Calculated properties

Mo(CO)6 adsorbed on a full inhibitor layer of methanesulfonic acid (bound by MeSO3H → CH3SO3* + ½ H2; 5.9 per nm²) on Mo(110) (clean surface) (slab cell with a surface area of 1.54 nm²) was studied in r2SCAN+rVV10, where its shortest distance from the molecule's O to an inhibitor's H equals 2.58 Å, its height of the precursor's Mo above the undisturbed layer's top heavy atom equals 4.0 Å and its net Bader charge of the adsorbed molecule equals -0.02 e.
MoO2Cl2 adsorbed on a full inhibitor layer of acetic acid (bound by AcOH → C2H3O2* + ½ H2; 7.6 per nm²) on bare Ru(0001) (1.57 nm² cell) was studied in r2SCAN+rVV10 (remark: the adsorbed precursor is ionized, so this holds only at about one per cell), where its shortest distance from the molecule's O to an inhibitor's H equals 2.48 Å, its height of the precursor's Mo above the undisturbed layer's top heavy atom equals 3.3 Å and its net Bader charge of the adsorbed molecule equals -0.44 e.